DFT results

r2SCAN run on Ti2H3 (Pn-3m, no. 224), no spin finished: ρ_calc = 3.95 g cm⁻³, crystal binding energy relative to isolated atoms = 3.76 eV/atom, DOS at the Fermi level = 0.586 per eV per atom
r2SCAN run on NdW6Si2 (I4/mmm, no. 139) finished: ρ_calc = 13.52 g cm⁻³, formation energy with respect to competing phases = 231 meV/atom, DOS at the Fermi level = 0.56 per eV per atom
r²SCAN+rVV10 run on Cs6K2O (I4/mmm, no. 139) finished: ρ_calc = 1.99 g cm⁻³, crystal binding energy relative to isolated atoms = 1.42 eV/atom
r2SCAN run on KPHF5 (P4/nmm, no. 129) finished: ρ_calc = 2.31 g cm⁻³, formation energy with respect to competing phases = 18 meV/atom, crystal binding energy relative to isolated atoms = 3.93 eV/atom
r²SCAN+rVV10 run on Cd2Os(CN)6 (P-31m) finished: ρ_calc = 4.15 g cm⁻³, formation energy with respect to competing phases = 140 meV/atom, crystal binding energy relative to isolated atoms = 5.65 eV/atom
rev-vdW-DF2 run on Pt2GaAl2 (P-3m1) finished: ρ_calc = 10.47 g cm⁻³, formation energy with respect to competing phases = 25 meV/atom, DOS at the Fermi level = 0.18 per eV per atom
r²SCAN+rVV10 run on HgTiO2 (Pmmn, no. 59) finished: ρ_calc = 7.31 g cm⁻³, crystal binding energy relative to isolated atoms = 5.28 eV/atom
r2SCAN run on DyHgPb (P-62m, no. 189) finished: ρ_calc = 11.83 g cm⁻³, DOS at the Fermi level = 0.698 per eV per atom
r2SCAN run on Nb3TcCo2 (Fmm2) finished: ρ_calc = 9.29 g cm⁻³, formation energy with respect to competing phases = 142 meV/atom, crystal binding energy relative to isolated atoms = 5.92 eV/atom, DOS at the Fermi level = 1.05 per eV per atom
vdW-DF3-opt2 run on Ta3Mo2Se2 (I4/mmm, no. 139) finished: ρ_calc = 11.66 g cm⁻³, formation energy with respect to competing phases = 50 meV/atom, DOS at the Fermi level = 0.41 per eV per atom
PBEsol run on BaPdC3 (P6/mmm, no. 191) finished: ρ_calc = 5.84 g cm⁻³, DOS at the Fermi level = 0.38 per eV per atom
r²SCAN+rVV10 run on ordered TlI0.25Br0.75 (Im-3m, no. 229) finished: ρ_calc = 7.60 g cm⁻³, formation energy with respect to competing phases = 15 meV/atom, crystal binding energy relative to isolated atoms = 2.80 eV/atom